Simulation summary

compound  system  theory  remark  result
H/Ge(100)-(2×1) at one H per dimer atom  reaction Ge-H* + MoF6 → Ge-MoF5* + HF, 1.28 nm² surface unit cell  optB88-vdW//r2SCAN+rVV10  r2SCAN+rVV10 missed its lab check on barriers; the path was followed in a higher electronic state  saddle-point energy relative to the isolated reactants 0.70 eV
W(110) (clean surface)  reaction MoO2Cl2 → MoOCl2* + O* at a full inhibitor layer of ethanol (bound by EtOH → C2H5O* + ½ H2; 6.7 per nm²), less one molecule per cell,, 1.48 nm² surface unit cell, gas-phase pressure of 10 Pa  transition-state theory on r2SCAN+rVV10  not checked against measurements; from a constrained structure, not a true saddle; the adsorbed precursor is ionized, so this holds only at about one per cell; the reference layer relaxed to a lower form; the top may be a constrained point on the way into the layer; the top of the way in, as none of the reaction's own was located; with estimated vibrations  log10(ν / s⁻¹) of the reaction out of the adsorbed state at 400 °C 12.2; log10 of the forward rate constant from the adsorbed state (s⁻¹) at 400 °C 12.2
bare Co(0001)  reaction [C2H3O2]* + CoCp2 → C5H5* + [C2H3O2]Co(C5H5)* (CoCp2 = bis(cyclopentadienyl)cobalt) at a full inhibitor layer of acetic acid (bound by AcOH → C2H3O2* + ½ H2; 6.8 per nm²), less one molecule per cell,, 1.47 nm² cell, gas at 10 Pa  transition-state theory on r2SCAN+rVV10  not checked against measurements; an unconfirmed saddle; its electronic state is in doubt; the product can fall back, so it assumes a further step that takes 1 s; with estimated vibrations  log10(r_net / s⁻¹) per site at 150 °C, competing reactions neglected -16.0; log10(r_net / s⁻¹) per site at 250 °C, competing reactions neglected -15.5; log10(r_net / s⁻¹) per site at 350 °C, competing reactions neglected -15.1
clean Cu(111) compared with amorphous SiO2 with an OH density of 4.1 nm⁻²  initial uptake of bis(N,N'-diisopropylacetamidinato)manganese with no inhibitor, at 10 Pa precursor  transition-state theory on optB88-vdW//r2SCAN+rVV10 (no better than guessing on published processes)  r2SCAN+rVV10 missed its lab check on sticking probabilities; first steps on ideal surfaces, not a film's selectivity; one patch of a glass that a learned potential made; the slab has a lower form; this approach missed its lab check on selectivity; uptake on Cu(111) may be too high; uptake on SiO2 may be too high  log10(R_Cu(111)/R_SiO2) for uptake at 150 °C 0.0; log10(R_Cu(111)/R_SiO2) for uptake at 250 °C 0.0; log10(R_Cu(111)/R_SiO2) for uptake at 350 °C 0.0